Computed values

Compound  Space group  Case  Functional  Remark  Result
S1 Se1 Sn1  -  atomically thin sheet, at the lattice parameters of WSSe  PET-MAD-S 1.6 (machine-learned potential)  without LO-TO splitting  highest Γ-point phonon frequency 370 cm⁻¹
Se4 Sn1 Zr1  -  atomically thin sheet, +1% in-plane uniaxial strain perpendicular to the shortest lattice vector  r2SCAN  -  vacuum work function 6.07 eV
Co3 Fe1 Ni3 Ru1  P-4m2, #115  [100] axis strained uniaxially by +2%  PBE  -  net magnetization 1.30 μ_B/atom
Ni3 Pd1 Si2 Ti2  Pmm2, #25  -  PBE  -  volume 12.9 Å³/atom